DFT results

## α-cristobalite SiO2(101) surface with 4.9 single silanol groups per nm², band of the bend of SiH bonded to two N and O (mixed with the torsion of OH bonded to Si; the lower in wavenumber of 2 such; one mode per cell) at the reacting site after the step Hf-O-H* + SiH(NMe2)3 → Hf-O-SiH(NMe2)2* + HNMe2 (earlier: HfCl4 binds at O-H and loses Cl as HCl, then H2O replaces the grafted group's Cl with OH, releasing HCl (three times)), 1.6 nm² cell
DFT (PBEsol) results
remark: not checked against measurements; the product may have lower forms
infrared intensity (per cell, field normal to the surface): 10 km/mol